DFT results

Within DFT (PBEsol), Heusler TiRu2Al (Fm-3m) is found to have a ρ(300 K) of 22.0 micro-ohm cm.